Sr2SnO2Se2 (C2/m, no. 12)
functional: r²SCAN
stiffness matrix element C44: 18.0 GPa
stiffness matrix element C55: 36.8 GPa
stiffness matrix element C66: 26.1 GPa
stiffness matrix element C15: -6.3 GPa
stiffness matrix element C25: 4.9 GPa
stiffness matrix element C35: -4.2 GPa

Sr3Pd2Cu2Ge4 (Immm)
functional: r²SCAN
stiffness matrix element C44: 37.0 GPa
stiffness matrix element C55: 36.9 GPa
stiffness matrix element C66: 27.5 GPa

CaSnS3 (Pnma, no. 62)
functional: r²SCAN
stiffness matrix element C11: 59.1 GPa
stiffness matrix element C12: 33.5 GPa
stiffness matrix element C13: 50.1 GPa
stiffness matrix element C22: 123 GPa
stiffness matrix element C23: 34.6 GPa
stiffness matrix element C33: 98.6 GPa

ZrBr2 (P-1)
functional: r2SCAN+rVV10
stiffness matrix element C11: 48.6 GPa
stiffness matrix element C12: 14.1 GPa
stiffness matrix element C13: 13.0 GPa
stiffness matrix element C22: 65.3 GPa
stiffness matrix element C23: 12.3 GPa
stiffness matrix element C33: 58.2 GPa